- AgTa2F12 (P-1): PET-OMat corrected by r2SCAN+rVV10 (remark: an upper limit) logarithm of the fluorine ion conductivity (or its upper limit) in the pristine crystal at 800 K -2.32 log₁₀ of S/cm